Computed values

crystal; space group; system; functional; remark; result
MgLi; P4/mmm; lattice parameters set to LiBi values; GGA-PBEsol; -; "D(E) averaged from about 0.2 eV below to about 0.2 eV above EF 0.432 states/eV per atom; mean Fermi velocity ⟨vF⟩ 9.361 10⁵ m/s; elastic stiffness constant C11 33.55 GPa; elastic stiffness constant C12 1.18 GPa; elastic stiffness constant C13 13.51 GPa; elastic stiffness constant C33 10.36 GPa"
TaNb4N5; Cm; -1% uniaxial strain along [001]; GGA-PBEsol; -; "D(E) averaged from about 0.2 eV below to about 0.2 eV above EF 0.105 states/eV per atom; strain energy 2.309 meV per atom; uniaxial stress (tension positive) -6.550 GPa"
Al2Sn; Immm; (010)-plane biaxial strain: -1.6%; GGA-PBE; -; "D(E) averaged from about 0.2 eV below to about 0.2 eV above EF 0.448 states/eV per atom; mean Fermi velocity ⟨vF⟩ 13.82 10⁵ m/s; direction-averaged in-plane stress σip (positive for tension) -1.927 GPa"
YCo2Si2; I4/mmm; lattice parameters set to Co2HfSi2 values; GGA-PBEsol; -; D(E) averaged from about 0.2 eV below to about 0.2 eV above EF 0.465 states/eV per atom
SrInBi; P63/mmc; -; GGA-PBEsol; -; D(E) averaged from about 0.2 eV below to about 0.2 eV above EF 0.379 states/eV per atom
ordered Sn0.5Ge0.5; R-3m; uniaxial strain ∥ [11-20]: +2.25%; GGA-PBE; -; "D(E) averaged from about 0.2 eV below to about 0.2 eV above EF 0.062 states/eV per atom; strain energy 3.108 meV per atom; uniaxial stress (tension positive) 1.540 GPa"
BaSrRu2O6; Imm2; at 5 GPa; GGA-PBEsol; -; "D(E) averaged from about 0.2 eV below to about 0.2 eV above EF 0.497 states/eV per atom; spin polarization near the Fermi level -6.21 %; maximum site-projected spin moment 0.873 Bohr magnetons"
NiSi; Pmmn; -; GGA-PBEsol; -; "D(E) averaged from about 0.2 eV below to about 0.2 eV above EF 0.273 states/eV per atom; mean Fermi velocity ⟨vF⟩ 5.899 10⁵ m/s"
cubic TaC; -; (110)-plane biaxial strain: +1.5%; GGA-PBEsol; -; "D(E) averaged from about 0.2 eV below to about 0.2 eV above EF 0.317 states/eV per atom; mean Fermi velocity ⟨vF⟩ 9.395 10⁵ m/s; direction-averaged in-plane stress σip (positive for tension) 9.535 GPa"
PtFe; Pm-3m; -; GGA-PBEsol; "not the ground state; doubtful"; D(E) averaged from about 0.2 eV below to about 0.2 eV above EF 1.386 states/eV per atom
T-CuLa2O4; I4/mmm; (110)-plane biaxial strain: +3.6%; revPBE; -; D(E) averaged from about 0.2 eV below to about 0.2 eV above EF 0.134 states/eV per atom
AlAuSe2; P3m1; -; r²SCAN; -; "D(E) averaged from about 0.2 eV below to about 0.2 eV above EF 0.178 states/eV per atom; mean Fermi velocity ⟨vF⟩ 2.665 10⁵ m/s"